Calculated properties

cubic perovskite barium stannate was studied in HSE, where its calculated smallest direct band-gap energy Eg,dir equals 2.95 eV and its calculated band gap including spin-orbit coupling equals 2.51 eV. Experiment gives BaSnO3 (Pm-3m) a smallest direct gap of 3.5 eV (single crystal, onset of direct absorption, approximate, ellipsometry) and a band gap of 3.1 eV (perovskite).
Within HSE, PbAsO2Cl (space group P212121, No. 19) is found to have a calculated smallest direct band-gap energy Eg,dir of 4.48 eV and a calculated band gap including spin-orbit coupling of 3.93 eV.